Calculated properties

Crystal & Space group & Case & Functional & Remark & Result \\
\hline
NH2/NH-terminated TiN(111), NH filling the next N layer & - & molecularly adsorbed at 1.08 per nm² & RPA@PBEsol//r2SCAN+rVV10 & not checked against measurements; an idealized termination; at best metastable, as a reacted form is lower in r2SCAN+rVV10; a bond of the surface opens & E_slab+ads − E_slab − E_ads,free -1.40 eV \\
gas-phase reaction BiH2(CF3) → BiH + CHF3 & - & - & ωB97M(2)//PBE0-D3(BJ) & not checked against measurements; the products need a change of spin & enthalpy of activation at 298 K (one step) 164.8 kJ mol⁻¹ \\
hydroxylated α-Al2O3(0001), with 15.3 bridging OH per nm² & - & Zr atom (in C4H12N2Zr; bonded to 2 N, and to 3 O of the surface) of the adsorbed product of the step O-H* + O-Zr(NMe2)3* → (O)2Zr(NMe2)2* + HNMe2 (earlier: Zr(NMe2)4 binds at O-H and loses NMe2 as HNMe2), coverage 0.73 per nm² & r2SCAN on r2SCAN+rVV10 geometries & the product may have lower forms & ground-state QTAIM charge of Zr 2.53 e; Bader charge on core-ionised Zr, counting the hole's positive charge 2.52 e; increase in the adsorbate's Bader electron population with the core hole (an overestimate of the charge transfer) 0.49 \\
initially bare NiSi(010) surface (Pnma, shortest axis b) at an adsorbed F coverage of 0.9 nm⁻² & - & reaction 1/2 F2(g) → F(surface), 1.13 nm^2 surface supercell & RPBE//r2SCAN+rVV10 & not checked against measurements; a rebuilt layer, which a real surface needn't reach; the starting surface has a lower form & mean differential reaction energy over the range from zero to this coverage -4.16 eV \\
gas-phase ion-pair formation e⁻ + Cu(NH2)(acac) → Cu(acac)⁺ + NH2⁻ + e⁻ & - & acac: acetylacetonato & PBE0-D3(BJ)//ωB97X-D3(BJ) & not checked against measurements & minimum energy thermochemically required for the reaction at 0 K 9.42 eV \\
non-crystalline Si4O5N2 & - & reaction Si-O + H2O → Si-OH + H-O of one molecule with one Si-O bond, single typical site: bond length 1.62 Å, Si under attack with 4 O neighbors, departing O with 2 Si neighbors and a bond angle of 128° & transition-state theory on r2SCAN+rVV10 & not checked against measurements; a learned potential made the glass; the highest of 2 saddles; no tunnelling or back reaction & log10(A/s⁻¹) at 900 °C (ZPE term included in A) 12.6 \\
α-cristobalite SiO2(101) with 4.9 F per nm² & - & recoil ejection of F from the surface, kick 25° from the outward normal at a random open azimuth to the F atom, which has 1 F-Si bond to the surface and is outermost, 1.63 nm² cell at 0 K & r2SCAN meta-GGA & not checked against measurements & unrelaxed removal energy of neutral F (all atoms fixed) 7.06 eV \\
SiClF3(ads) → SiClF2(ads) + F(ads) on CoSi(100) with mixed Co/Si termination & - & - & harmonic transition-state theory on RPBE//rev-vdW-DF2 & only an estimate, as no saddle converged; the reactant is unbound in this method, so this means little & log10 k_f(200 °C) in s⁻¹ 3.0; log10 k_f(300 °C) in s⁻¹ 4.6; log10 k_f(400 °C) in s⁻¹ 5.7 \\
the gas-phase reaction As(OtBu)3 + NH3 → As(NH2)(OtBu)2 + tBuOH & - & - & ωB97M-V//PBE0-D3(BJ) & not checked against measurements & reaction enthalpy change, ΔH_rxn (298 K) 28.2 kJ mol⁻¹; reaction free energy at 298 K and 1 bar 16 kJ mol⁻¹; reaction free energy at 500 K and 1 bar 5 kJ mol⁻¹; reaction free energy at 700 K and 1 bar -6 kJ mol⁻¹ \\
β-ZrF4(-111) surface & - & reaction Zr* + 4 F* + Hhfac(g) → Zr vacancy + ZrF3(hfac)(g) + HF(g) at a top Zr atom (originally bonded to 6 F), 1.80 nm^2 surface supercell & HSE06-D3(BJ)//r2SCAN+rVV10 & r2SCAN+rVV10 missed its lab check on which materials etch & total reaction energy per atom removed 2.35 eV \\
heavily boron-doped 3C-SiC (F-43m, doping concentration 1.8×10²¹ cm⁻³, 3.7% Si-site substitution) & - & periodic dopants in charge state q = 0, undoped lattice parameters from r2SCAN, w/o SOC & LAK on r2SCAN geometries & the same calculation in HSE06 missed its lab check & calculated change in the gap between the host-like VBM and CBM on doping -0.034 eV \\
oxidation of the Si-Sn bond in the SiGeSn cluster model Si(OH)3-SnH3 by aqueous peracetic acid & - & stepwise oxidation mechanism, 3 additional explicit waters, etchant concentration 1 mol/L & PBE0-D3(BJ)/SMD//B3LYP-D4 & this method missed its lab check & activation free energy at 25 °C (largest rise from the reactants or any earlier minimum) 67.0 kJ mol⁻¹; base-10 logarithm of the per-bond Eyring rate in s⁻¹ at 25 °C and an etchant concentration of 1 mol L⁻¹ 1.1 \\
Ta3Sb & Pm-3n & r2SCAN structure & HSE06 + Boltzmann transport with a constant relaxation time & the same calculation in r2SCAN missed its lab check on Hall coefficients for a constant mean free path & low-field ordinary Hall constant at 295 K (positive if hole-like) -1.74 ×10⁻¹⁰ m³/C \\
gas-phase reaction SiH3Cl + H2O → SiH3(OH) + HCl & - & - & ωB97M-V//PBE0-D3(BJ) & not checked against measurements; the barrier from the reactants' complex may be much higher & ΔH^‡ at 298 K for one step, referenced to isolated reactants 80.2 kJ mol⁻¹; ΔG‡ (298 K, 1 bar), one step, relative to separated reactants 121 kJ mol⁻¹; ΔG‡ (500 K, 1 bar), one step, relative to separated reactants 150 kJ mol⁻¹; ΔG‡ (700 K, 1 bar), one step, relative to separated reactants 177 kJ mol⁻¹ \\
Rh(CH2CHCH2) adsorbed on the Rh(111) surface & - & - & rev-vdW-DF2 & - & nearest-neighbour distance from adsorbate Rh to surface Rh 2.47 angstrom; length of the longest Rh-C bond within the adsorbed species 2.15 angstrom; C-H bond length of the adsorbed species 1.09 angstrom; d_C–C of the adsorbed species 1.42 angstrom \\
CuAu-ordered GaAlAs2 & P-4m2 & Ru on Al's site, an ordered alloy & r2SCAN with HSE06 band edges & less sure for a partly filled d or f shell; a charge may not be stable & E(2-/-) - E_VBM 1.74 eV; E_CBM - E(2-/-) 0.10 eV \\
zinc-blende BP & F-43m & F on P's site, charge +1, 1 unpaired electron, F relaxed off the site, no free-carrier scattering, 1e20 defects/cm³ & PBEsol (partly with r2SCAN force constants) + T-matrix and Boltzmann transport & the same calculation in r2SCAN missed its lab check on dopants that give free carriers; leaves out scattering by the defect's spin or reorientation; from a small supercell, whose images affect the defect strongly & κ_lat at 300 K with the defects modeled as pure mass disorder 424 W/(m·K); κ_L (300 K, defect IFC perturbation only) 123 W/(m·K) \\
gas-phase dissociative electron attachment e⁻ + Si(OH)(OMe)3 → Si(OH)(OMe)2 + OCH3⁻ & - & - & ωB97M-V//ωB97X-D3(BJ) & not checked against measurements & minimum energy thermochemically required for the reaction at 0 K 3.88 eV \\
SiBrI_ads → SiI_ads + Br_ads on silicon-terminated NbSi2(10-12) & - & - & harmonic transition-state theory on RPBE//rev-vdW-DF2 & a pose with a barely broken bond is lower & log10 of the backward rate constant in site⁻¹ s⁻¹ at 300 °C and unit coverages 3.4 \\
Nb3Ru5B2 & P4/mbm & r2SCAN structure & HSE06 + Boltzmann transport with a constant mean free path & the same calculation in r2SCAN missed its lab check; so anisotropic that a polycrystal's value can lie far from the mean & effective carrier density derived from the magnitude of the averaged Hall coefficient at 295 K 0.162 ×10²² cm⁻³ \\
gas-phase fragmentation of the MoHF⁻ anion to MoF⁻ and atomic hydrogen & - & - & ωB97M-V//ωB97X-D3(BJ) & not checked against measurements; a ground state's spin is unsure & D(0 K) 2.93 eV \\
Mg-doped polar orthorhombic HfO2 (Pca2₁) with Mg on 3.12% of cation sites and charge-compensating vacancies on 1.56% of O sites & - & (001) epitaxial film, biaxial strain of -3%, alloy modelled by one Hf31MgO63 SQS, spatially uniform switching where the spacer layers turn polar and the polar layers turn into spacers & r2SCAN+rVV10 & - & anion switching displacement relative to the cations (mean) 0.589 angstrom; path-averaged effective charge of an anion -2.05 e \\
the aqueous cleavage of the Si-Ge bond of Si(GeH3)(OH)2-GeH3 (a cluster model of SiGe) by F⁻ with NH4⁺ & - & 3 further explicit waters, etchant at 1 mol/L, its parts already together, associative path & ωB97M-V/C-PCM//B3LYP-D4 & this method missed its lab check; ωB97M-V's barriers for Ge and SiGe are far above those from measured etch rates & activation free energy at 25 °C (largest rise from the reactants or any earlier minimum) 30.9 kJ mol⁻¹; log10 of the Eyring rate constant per bond (s⁻¹) at 25 °C and 1 M preassociated etchant 7.4 \\
a-TiO2 (4.1 OH/nm²) & - & reaction [C4H9S]* + Ru(EtCp)2 → EtCp* + [C4H9S]Ru(EtCp) (Ru(EtCp)2 = bis(ethylcyclopentadienyl)ruthenium) at a full inhibitor layer of butanethiol (bound by BuSH + OH* → C4H9S* + H2O; 2.7 per nm²), less one molecule per cell,, at a gas pressure of 10 Pa, in a 1.46 nm² simulation cell & transition-state theory on optB88-vdW//r2SCAN+rVV10 & not checked against measurements; a higher saddle may lie on the way; from a constrained structure, not a true saddle; one patch of a glass that a learned potential made; the constraint may raise the top; the products lie above the transition state; with estimated vibrations & log₁₀ of the net reaction rate per surface site (s⁻¹) at 150 °C, side reactions ignored -13.6; log₁₀ of the net reaction rate per surface site (s⁻¹) at 250 °C, side reactions ignored -11.2; log₁₀ of the net reaction rate per surface site (s⁻¹) at 350 °C, side reactions ignored -9.7 \\
HI adsorbed on a free monolayer of MoS2 & - & coverage 0.72 per nm², intact & HSE06-D3//r2SCAN+rVV10 & not checked against measurements & E_slab+ads − E_slab − E_ads,free -0.35 eV \\
interstitial H in amorphous Ga2O3 & - & 180-atom sample no. 3 & HSE06 (relaxed in HSE06) + transition-state theory with r2SCAN prefactors & a learned potential made the glass; the activation energy is too high, to judge by measurements & log10 D (cm²/s) at 100 °C, E_F at the CBM, with trapping in charge state -1 -18.1; log10 D (cm²/s) at 200 °C, E_F at the CBM, with trapping in charge state -1 -14.6; log10 D (cm²/s) at 300 °C, E_F at the CBM, with trapping in charge state -1 -12.3; log10 D (cm²/s) at 400 °C, E_F at the CBM, with trapping in charge state -1 -10.7 \\
OH⁻-mediated Si–Si scission of SiH(GeH3)(SiH3)-SiH3 (a cluster representing SiGe) in aqueous medium & - & 3 additional explicit H₂O, etchant at 1 mol L⁻¹, associative reaction path & ωB97M-V/SMD//B3LYP-D4 & this method missed its lab check; the change with temperature is unreliable & activation free energy at 80 °C (largest rise from the reactants or any earlier minimum) 70.7 kJ mol⁻¹; base-10 logarithm of the per-bond Eyring rate in s⁻¹ at 80 °C and an etchant concentration of 1 mol L⁻¹ 2.4 \\
amorphous mixed oxide of indium, gallium and zinc in the atomic proportions 1:1:2 & - & O atom (of a hydroxyl; neighbours Zn at 1.98 Å (which has 5 O), Zn at 2.05 Å (4 O), In at 2.33 Å (6 O); H at 1.002 Å; 1.0 Å from the defect) at interstitial H (charge +1; as a hydroxyl; nearest metals Zn at 2.2 Å, Zn at 2.4 Å, Zn at 2.5 Å, Ga at 2.5 Å and In at 2.7 Å) & HSE06 on r2SCAN geometries & such values missed their lab check; a learned potential made the glass & nuclear quadrupole coupling constant C_Q of ¹⁷O -3.85 MHz; quadrupolar asymmetry 0.11 \\
conversion of Mo(NH2)Cl3* and H* to Mo(NH2)Cl2* and HCl* on the mixed Mo–N termination of β-Mo2N(001) & - & - & harmonic transition-state theory on RPBE//rev-vdW-DF2 & the program warned about an electronic state; only an estimate, as no saddle converged & log10 k_fwd (s⁻¹ per site, unit coverages) at 200 °C -14.7; log10 k_fwd (s⁻¹ per site, unit coverages) at 300 °C -9.7; log10 k_fwd (s⁻¹ per site, unit coverages) at 400 °C -6.2; log10 of the backward rate constant in site⁻¹ s⁻¹ at 300 °C and unit coverages 6.1 \\
clean Mo(110) & - & reaction C4H10N* → C4H9N + H* at a full inhibitor layer of butylamine (bound by BuNH2 → C4H10N* + ½ H2; 5.9 per nm²), simulation cell cross-section 1.54 nm² & rev-vdW-DF2//r2SCAN+rVV10 & r2SCAN+rVV10 missed its lab check on layers' densities and losses; a lower path may exist & activation energy (E_act) 0.92 eV \\
amorphous InGaZnO4 (a-InGaZnO4) & - & O atom (neighbours Zn at 1.94 Å (which has 4 O), In at 2.07 Å (6 O), In at 2.18 Å (6 O), In at 2.34 Å (6 O); 3.59 Å from the defect) at an O vacancy (charge +2; the missing O was bonded to 2 Ga and 1 Zn; nearest metals Zn at 1.9 Å, Ga at 2.1 Å, Ga at 2.7 Å, In at 3.6 Å and Ga at 3.8 Å), broadened by 1 eV, energy scale aligned to the experimental peak of ZnO & LAK with a full core hole on r2SCAN geometries & such values missed their lab check; a learned potential made the glass; includes a lasting rearrangement of the glass & O K-edge absorption onset at a cross section of 0.25 Mb 531.64 eV; E_centroid (O K-edge XAS, 528–548 eV) 538.60 eV; O K-edge NEXAFS peak position (1st of 4) 533.5 eV; O K-edge NEXAFS peak energy (2nd peak out of 4) 537.5 eV; photon energy at the 3rd of 4 O K-edge absorption maxima 540.4 eV; E_peak (O K-edge XAS, peak 4 of 4) 546.5 eV \\
amorphous mixed oxide of indium, gallium and zinc in the atomic proportions 10:1:1 & - & In atom (bonded to 4 O and 1 H; to 4 O without the defect; 2.28 Å from the defect) at interstitial H (charge -1; as H on metal; nearest metals In at 1.9 Å, In at 2.3 Å, In at 2.9 Å, Ga at 3.1 Å and Ga at 3.4 Å) & r2SCAN meta-GGA & not checked against measurements; a learned potential made the glass; usually not the lowest form at this charge; without the cell's charged background, about 0.2 eV higher per unit of positive charge; with the core hole its sign may differ & initial-state chemical shift of the In 1s binding energy from its mean in the defect-free film 0.20 eV; initial-state ΔBE(In 1s) vs. the same atom without the defect 0.10 eV \\